crystal, case, theory, remark, net Bader charge on the molecule [e], length of the intramolecular bond (r_intra) [Å], largest single-atom displacement of the glass network [Å], E_strain (glass) [eV]
porous methylated silica glass (SiCOH) containing two CH3 groups per three Si (modeled by Si27C18O45H54), "one HF molecule, most stable site in a single supercell, center 2.67 Å from the nearest unperturbed host atom, shortest guest–host distance d(H–O) = 1.63 Å, static", r2SCAN+rVV10, the glass is a bond-switching model, -0.05, 0.959, 0.30, 0.06